C2O2Rb in P-1, N replacing C, on 1 of 12 sublattice sites
functional: DFT (PBEsol)
remark: doubtful: the cell isn't fully relaxed
net spin magnetic moment per cell: 1 μB
highest spin moment of any atom: 0.227 μB

Sc2CoSnO6 in R3, P substituting for O (site 1 of 2), 1 in 24
functional: r2SCAN+rVV10
net spin magnetic moment per cell: 11 μB
highest spin moment of any atom: 2.621 μB

LiAc2FeO6 in Fm-3m, neutral O vacancy, 40-atom cell
functional: r2SCAN meta-GGA
remark: not the ground state
net spin magnetic moment per cell: 12 μB
highest spin moment of any atom: 2.984 μB

rhombohedral BiFeO3 in R3c, Lu substituting for Bi, 1 in 8
functional: r2SCAN meta-GGA
net spin magnetic moment per cell: 0.000 μB
highest spin moment of any atom: 3.900 μB

M'-type O4TaY, Mn replacing Ta, on 1 of 4 sublattice sites
functional: DFT (PBEsol)
net spin magnetic moment per cell: 2 μB
highest spin moment of any atom: 1.612 μB

BaO6OsPb in P312, neutral native Pb interstitial, supercell of 27 atoms
functional: r2SCAN meta-GGA
net spin magnetic moment per cell: 2 μB
highest spin moment of any atom: 0.499 μB

Cu2GaAlO4 in Pmma, neutral F interstitial, 32-atom cell
functional: mBJ
net spin magnetic moment per cell: 1 μB
highest spin moment of any atom: 0.420 μB

KVS2O8 in R-3, N substituting for O (4-fold site), 1 in 32
functional: DFT (PBEsol)
net spin magnetic moment per cell: 7 μB
highest spin moment of any atom: 1.530 μB

MnAt2 in C2/m, neutral Li interstitial, 36-atom cell
functional: r2SCAN meta-GGA
remark: doubtful
net spin magnetic moment per cell: 0.000 μB
highest spin moment of any atom: 4.607 μB

Ga2BP3 in P3m1, neutral Ga vacancy (site 4 of 4), 48-atom cell
functional: SCAN
remark: doubtful: the moment doesn't fit the electron count, so bands are partly filled on this k-mesh
net spin magnetic moment per cell: 1.175 μB
highest spin moment of any atom: 0.291 μB

Ni3Ge in P63/mmc, neutral Ni-on-Ge antisite, 24-atom cell
functional: r2SCAN meta-GGA
remark: doubtful
net spin magnetic moment per cell: 3.139 μB

rutile O2Ti, Rh replacing Ti, on 1 of 16 sublattice sites
functional: r2SCAN+D3(BJ)
net spin magnetic moment per cell: 1 μB
highest spin moment of any atom: 0.537 μB

wurtzite CdS in P63mc, Mo replacing Cd, on 1 of 18 sublattice sites
functional: DFT-LDA
remark: doubtful: the moment doesn't fit the electron count, so bands are partly filled on this k-mesh
net spin magnetic moment per cell: 0.998 μB
highest spin moment of any atom: 0.633 μB

chalcopyrite BCuSe2, Zr replacing Cu, on 1 of 8 sublattice sites
functional: r2SCAN meta-GGA
net spin magnetic moment per cell: 1.072 μB
highest spin moment of any atom: 0.630 μB

Al2Ru in I4/mmm, Ta replacing Ru, on 1 of 9 sublattice sites
functional: r2SCAN+rVV10
remark: doubtful: the moment doesn't fit the electron count, so bands are partly filled on this k-mesh
net spin magnetic moment per cell: 2.703 μB
highest spin moment of any atom: 0.992 μB

I6SnSr2 in R-3m, neutral native Sn interstitial, supercell of 36 atoms
functional: rVV10
remark: doubtful
net spin magnetic moment per cell: 0.221 μB
highest spin moment of any atom: 0.095 μB

MnO6WZn2 in R3, Ag replacing Mn, on 1 of 4 sublattice sites
functional: r2SCAN+rVV10
remark: not the ground state
net spin magnetic moment per cell: 14 μB
highest spin moment of any atom: 4.001 μB

AtBa2FO in C2/m, La replacing Ba (5-fold site), on 1 of 12 sublattice sites
functional: r2SCAN+rVV10
remark: doubtful: the k-mesh, or the interpolation on it, may be too coarse
net spin magnetic moment per cell: 0.926 μB

CaNi4O8 in R-3m, Fe replacing Ni (site 1 of 2), on 1 of 8 sublattice sites
functional: HSE06 hybrid DFT
net spin magnetic moment per cell: 2 μB
highest spin moment of any atom: 1.701 μB

C4HgMnN4Se4 in I-4, Ga replacing C, on 1 of 8 sublattice sites
functional: DFT (PBEsol)
net spin magnetic moment per cell: 7 μB
highest spin moment of any atom: 3.856 μB

K2Mg2O7Si2 in P-31m, neutral Si vacancy defect, supercell of 39 atoms
functional: DFT (PBEsol)
net spin magnetic moment per cell: 4 μB
highest spin moment of any atom: 0.837 μB

orthorhombic BaSi2 in Pnma, Mn replacing Si (site 2 of 3), on 1 of 16 sublattice sites
functional: r2SCAN meta-GGA
net spin magnetic moment per cell: 5 μB
highest spin moment of any atom: 4.044 μB

orthorhombic LaO4Ta, Co replacing Ta, on 1 of 4 sublattice sites
functional: r2SCAN+rVV10
net spin magnetic moment per cell: 2 μB
highest spin moment of any atom: 1.350 μB

MgCd7O8 in P3m1, Au substituting for Cd (site 2 of 3), 1 in 21
functional: r2SCAN+D4
net spin magnetic moment per cell: 1 μB
highest spin moment of any atom: 0.330 μB

H3LiO2 in C2/m, neutral H vacancy defect (site 2 of 2), supercell of 48 atoms
functional: TM
net spin magnetic moment per cell: 1 μB
highest spin moment of any atom: 0.524 μB

HfS6TiZr, Cl replacing S (next to 2 Hf and 1 Zr) in a sheet, x_Cl = 8.33%
functional: TM
remark: doubtful
net spin magnetic moment per cell: 0.333 μB
highest spin moment of any atom: 0.127 μB

La3O6Y in R-3, N replacing O (site 1 of 2), on 1 of 24 sublattice sites
functional: r2SCAN+D3(BJ)
net spin magnetic moment per cell: 1 μB
highest spin moment of any atom: 0.749 μB

CrIr7 in Fm-3m, Co substituting for Cr, 1 in 4
functional: DFT (PBEsol)
remark: doubtful
net spin magnetic moment per cell: 5.18 μB

Mg4SSe3 in Pmn21, P replacing S, on 1 of 4 sublattice sites
functional: r2SCAN meta-GGA
net spin magnetic moment per cell: 1 μB
highest spin moment of any atom: 0.469 μB

Ba2AuO2Cl in R-3m, Se substituting for Cl, 1 in 7
functional: BEEF-vdW
net spin magnetic moment per cell: 1 μB
highest spin moment of any atom: 0.079 μB

monoclinic fergusonite LuNbO4, Na replacing Nb, on 1 of 4 sublattice sites
functional: r2SCAN+rVV10
net spin magnetic moment per cell: 4 μB
highest spin moment of any atom: 0.789 μB

monoclinic InVO4 in C2/m, Nb substituting for In (site 1 of 2), 25% Nb
functional: DFT (PBEsol)
net spin magnetic moment per cell: 2 μB
highest spin moment of any atom: 0.372 μB